First-principles data

With PBEsol with spin–orbit coupling, we obtain for tetragonal ThIrSi3 in I4mm, tetragonal a plasma energy of 3.7 eV, a root mean square Fermi speed of 0.49 ×10⁶ m/s, a states of both spins at Fermi level of 0.38 per eV per atom, an electron phonon coupling lambda of 0.46, a transport electron phonon coupling of 0.45 and a phonon energy below which half of the transport coupling lies of 18 meV.

Calculations on monoclinic TeSe2O6 in P21/c, monoclinic with HSE06 yield an electronic permittivity of 4.43, a refractive index of 2.10, a birefringence of 0.250, a reflectance below the gap of 0.127 and an electronic polarisability of 18.9 Å³ per formula unit.

With r²SCAN, we obtain for wurtzite-stannite Cu2ZnGeS4 in Pmn21 (at 300 K) a frequency below which heat is carried (50%) of 41 cm-1 and a frequency below which heat is carried (90%) of 70 cm-1.

With r²SCAN+rVV10, we obtain for rhombohedral CdInPSe in R3m, rhombohedral (600 K) a frequency below which heat is carried in 100 nm grains (50%) of 52 cm-1 and a frequency below which heat is carried in 100 nm grains (90%) of 97 cm-1.